Compound, Space group, System, Theory, Result
SrIn4Ga3, P4/mmm, "Tl substituting for Ga (5-fold site), 1 in 12", GGA-PBEsol, N(E) within ~0.4 eV of E_F 0.350 states/eV per atom
Ga4Fe4Y3 (001), No. 217, 7.3 Å film, HSE12, magnetic moment per atom 1.00 μB per atom
CuPd2Ca2, -, "(100)-oriented film, about 7 Å thick (on the ordered crystal's own axes), with Sr for the outermost Ca", GGA-PBEsol, work function 2.96 eV
Sc5Ge2Te2, Cmce, "neutral Sc-on-Ge antisite, 36-atom cell", GGA-PBEsol, N(E) within ~0.4 eV of E_F 0.886 states/eV per atom